Formula  Symmetry  Functional  Result
MgVSiO5  No. 9  r2SCAN+U  ΔH_f -2.84 eV/atom
BiNpF  No. 12  r2SCAN  volume 25.2 Å³ per atom